Calculated properties

formula, symmetry, case, theory, remark, result
Cd2TaN3, C2/m, +0.8% uniaxial strain along [100], DFT (r2SCAN), -, E(ε) − E(0) 0.537 meV per atom; longitudinal stress in uniaxial tension (+) or compression (−) 1.699 GPa
ordered Sn₀.₅Ge₀.₅O₂, Cmmm, (100) in-plane biaxial strain of -2.4%, rigid-ion Morse (force field), -, E(ε) − E(0) 19.54 meV per atom; mean in-plane stress σ∥ (positive = tensile) -12.81 GPa
B₃O₁₅P₃PbSr₂, C2, "ε = +3% along [100], all other strain components zero", DFT (r2SCAN), -, E(ε) − E(0) 4.505 meV per atom; longitudinal stress in uniaxial tension (+) or compression (−) 4.452 GPa
Al₂CuIr₂Ni, P4mm, uniaxially strained by -2.4% along [110], MACE-MPA-0 (machine-learned potential), -, E(ε) − E(0) 5.753 meV per atom; longitudinal stress in uniaxial tension (+) or compression (−) -5.829 GPa
AlAuSc, P-62c, (10-10) in-plane biaxial strain of +1.6%, hybrid DFT (HSE06), "doubtful: the k-mesh, or the interpolation on it, may be too coarse", E(ε) − E(0) 5.365 meV per atom
tetragonal SrTiO3, I4/mcm, -0.75% biaxial strain in the (110) plane, DFT (r2SCAN), -, E(ε) − E(0) 1.887 meV per atom; mean in-plane stress σ∥ (positive = tensile) -3.020 GPa
CaCu5-type lanthanum pentanickel, P6/mmm, "[0001], [11-20] shear strain component = +2.25%", PET-OMat-S (machine-learned potential), -, E(ε) − E(0) 1.471 meV per atom; shearing stress (τ) 1.469 GPa
Ti₂W₅, C2/m, uniaxially strained by +1.6% along [010], EAM (force field), -, E(ε) − E(0) 3.600 meV per atom; longitudinal stress in uniaxial tension (+) or compression (−) 4.394 GPa
indium antimonide, Pmna, uniaxially strained by +3% along [001], DFT (r2SCAN), doubtful, E(ε) − E(0) 6.489 meV per atom
RbCdSbCl6, P312, +2.4% biaxial strain in the (0001) plane, MACE-MPA-0 (machine-learned potential), -, E(ε) − E(0) 3.524 meV per atom; mean in-plane stress σ∥ (positive = tensile) 0.694 GPa
Al₃As₂In₃P₄, P3m1, "+3% (0001) biaxial strain, out-of-plane dimension fixed", PET-OMat-S (machine-learned potential), -, E(ε) − E(0) 20.11 meV per atom; mean in-plane stress σ∥ (positive = tensile) 4.101 GPa
CdHg3S4, R3m, +2.4% uniaxial strain along [1-100], Stillinger-Weber (force field), -, E(ε) − E(0) 3.429 meV per atom; longitudinal stress in uniaxial tension (+) or compression (−) 1.857 GPa